First-principles data

1. an N vacancy near the interface of SiO2 on GaN(1-100), 0.6 Å into the GaN from interface 2, at a site bonded to 3 Ga + 1 Si: r²SCAN (remark: one site in one model; a metastable level in HSE06; the defect moves or rebonds away from this site; includes a wider rearrangement of the stack; not converged with the cell's size; the same calculation in HSE06 missed its lab check) trap energy E_T − E_V for the +3/+2 transition, with respect to the GaN valence band 0.95 eV, trap energy E_T − E_V for the +2/+1 transition, with respect to the GaN valence band 0.49 eV
2. an N vacancy near the interface of Si3N4 on the polar faces of GaN, 4.0 Å into the amorphous Si3N4 from interface 2, the N face, (000-1), of GaN against Si3N4, at a site bonded to 3 Si: HSE06 (remark: one site in one model; not converged with the cell's size; this method missed its lab check) trap energy E_T − E_V for the +3/+1 transition, with respect to the GaN valence band 1.81 eV, energy from the +3/+1 defect transition level up to the GaN CBM 1.40 eV, (+3/+1) charge transition level above the a-Si₃N₄ VBM 1.42 eV, trap depth below the conduction band of amorphous Si₃N₄, +3/+1 transition 3.03 eV
3. an N vacancy near the interface of Al2O3 on GaN(0001), 1.5 Å into the GaN from interface 1, the Ga face, (0001), of GaN against Al2O3: HISS (remark: one site in one model; a metastable level in HSE06; the defect moves or rebonds away from this site; includes a wider rearrangement of the stack; the same calculation in HSE06 missed its lab check) trap energy E_T − E_V for the +3/+2 transition, with respect to the GaN valence band 2.59 eV, trap energy E_T − E_V for the +2/+1 transition, with respect to the GaN valence band 1.23 eV
4. interstitial H near the pseudomorphic Al₀.₂₅Ga₀.₇₅N/GaN(0001) interface, interface 1: Ga-face GaN(0001)/Al₀.₂₅Ga₀.₇₅N, 2.7 Å into GaN, coordination: 1 N (q = +1), 3 Ga (q = -1): r²SCAN (remark: one site in one model; one charge is only metastable; its depth differs with its charge; the same calculation in HSE06 missed its lab check) trap energy E_T − E_V for the +1/0 transition, with respect to the GaN valence band 3.04 eV
5. a Ga dangling bond (backed by three N) near the interface of Al2SiO5 on GaN(0001), 0.8 Å into the GaN from interface 1, the Ga face, (0001), of GaN against Al2SiO5: HSE06 (remark: one site in one model; this method failed its lab check on Si and SiC) trap energy E_T − E_V for the +1/0 transition, with respect to the GaN valence band 2.92 eV
6. V_Ga close to the coherent Al₀.₅Ga₀.₅N/GaN(0001) heterointerface, Al₀.₅Ga₀.₅N strained to GaN, 6.0 Å into Al₀.₅Ga₀.₅N from interface 2, N-face GaN (0001̄) / Al₀.₅Ga₀.₅N, 4-fold N coordination: TASK (remark: one site in one model; one charge is only metastable; a broken-symmetry spin state; the same calculation in HSE06 missed its lab check) trap energy E_T − E_V for the +1/0 transition, with respect to the GaN valence band -0.23 eV